Simulation summary

scalar-relativistic r2SCAN run on an isolated pair of neutral B and Mn atoms, lowest electronic state found finished: energy difference ΔE between the second-lowest and lowest electronic configurations found at a separation of 0.5 Å = 0.64 eV, energy difference ΔE between the second-lowest and lowest electronic configurations found at a separation of 0.6 Å = 0.22 eV, energy difference ΔE between the second-lowest and lowest electronic configurations found at a separation of 0.7 Å = 0.71 eV, energy difference ΔE between the second-lowest and lowest electronic configurations found at a separation of 0.9 Å = 0.04 eV, energy difference ΔE between the second-lowest and lowest electronic configurations found at a separation of 1 Å = 0.87 eV, energy difference ΔE between the second-lowest and lowest electronic configurations found at a separation of 1.3 Å = 0.61 eV